DFT results

A top Y atom (originally bonded to 8 F) carrying 2 Me2amd (the surface has 2 F fewer; Me2amd = N,N'-dimethylacetamidinate) on YF3(010) (1.66 nm² cell) was studied in r2SCAN+rVV10 (remark: a state may be metastable), where its Bader charge of the Y atom equals 2.35 e, its total Bader charge of the ligands equals -1.32 e, its outward displacement of the Y atom equals 0.04 Å, its length of the Y atom's shortest bond to the surface equals 2.25 Å and its number of the Y atom's remaining bonds to the surface equals 6.